First-principles data

crystal & method & remark & reaction enthalpy at 298 K [eV] \\
\hline
reaction Ru(CH3)Cp(CO)2(g) + 5 NH3(g) → Ru(s) + 5 HCN(g) + 2 CO(g) + 7 H2(g) + CH4(g) & CCSD(T) with measured sublimation enthalpies & - & 8.20 \\
reaction Mo(N(CH3)2)4(g) + 4 O2(g) → Mo(s) + 8 CO(g) + 12 H2(g) + 2 N2(g) & ωB97M-V with measured sublimation enthalpies & this method missed its lab check & -9.63 \\
the reaction 3/4 [AlH(CH3)2]2(g) + 1/2 [RhCl3]2(g) → Rh(s) + 3/2 Al(CH3)Cl2(g) + 3/2 CH4(g) & CCSD(T) with measured sublimation enthalpies & - & -6.31 \\
reaction of IrF6 gas with 3 CH3CH2I gas to form solid iridium, 3 C2H2(g), 6 HF(g) and 3 HI(g) & CCSD(T) with measured sublimation enthalpies & - & 0.42 \\